Simulation summary

PBEsol on r2SCAN+rVV10 geometries predicts that a free-standing (011) film of 8 cation layers cut from polar orthorhombic (Pca21) HfO2 (polar axis c, with 3 × (O added as a peroxide) on each face per 37 Å² cell) (remark: not checked against measurements; includes the effect of the field from its faces' net charge; the bare film is only metastable) has an energy of the peroxide-bearing film minus that of the bare film and the O$_{2}$ consumed, per added O of 0.343 eV.
r2SCAN on rescaled PBEsol geometries predicts that a free-standing 0.79 nm thick (0001) film of Co (P63/mmc) (4 atomic layers, with 9.6 O atoms/nm² adsorbed in an ordered layer on the top face) has a density of states at the Fermi energy per conductor atom of 0.611 states/(eV atom).